{"compound": "NaKO", "space_group": "F-43m, #216", "method": "DFT (PBEsol)", "electron effective mass [mₑ]": 0.36}
{"compound": "MgCd3Zn4O8", "space_group": "P3m1", "method": "revPBE+D3(BJ)", "remark": "doubtful: it includes the strain energy of another functional's geometry", "E_f [eV/atom]": -1.38}
{"compound": "rock-salt ZnO", "space_group": "Fm-3m", "system": "+1% biaxial strain in the (001) plane, other dimensions held", "method": "WC", "remark": "doubtful: it includes the strain energy of another functional's geometry", "total energy per atom referenced to zero strain [meV per atom]": 3.647}
{"compound": "NaBaVO4", "space_group": "P3m1, #156", "method": "PBE+U", "average volume per atom [A^3/atom]": 16.0}
{"compound": "SrSc2HfO6", "space_group": "Pmc2_1, #26", "method": "DFT (PBEsol)", "calculated E_g (direct) [eV]": 4.009}
{"compound": "EuH2", "space_group": "Fm-3m, #225", "method": "PBE+U", "net spin moment [μB per atom]": 2.33}
{"compound": "cubic HfO2", "space_group": "Fm-3m, #225", "method": "GW (G0W0@PBEsol)", "calculated VBM–CBM gap [eV]": 5.35, "lab value": "HfO2 (phase not stated): band gap = 6.0 eV (gate oxide)"}
{"compound": "Ag2AlGaS4", "space_group": "I-4", "method": "PBEsol+D3(BJ)", "remark": "without LO-TO splitting", "top zone-centre optical mode [cm⁻¹]": 444}
{"compound": "CaTi2Pb2", "space_group": "P4/nmm, #129", "system": "at 8 GPa", "method": "DFT (PBEsol)", "volume change [%]": -10.17}
{"compound": "Ag3Cu3Al2", "space_group": "Pmm2, #25", "method": "DFT (PBE)", "density of states within about 0.2 eV of the Fermi energy [states/eV per atom]": 0.323}
{"compound": "ordered Sn0.125Si0.875", "space_group": "Pmm2, #25", "method": "DFT (PBE)", "remark": "without LO-TO splitting", "top zone-centre optical mode [cm⁻¹]": 488}
{"compound": "BaCaTiNbO6", "space_group": "P4mm, #99", "system": "at 10 GPa", "method": "PET-MAD-S 1.6 (machine-learned potential)", "average volume per atom [A^3/atom]": 12.1}